Crystal; Space group; Method; Theoretical smallest direct gap [eV]
La2ZrN2S2; P-6m2; vdW-DF-cx; 0.288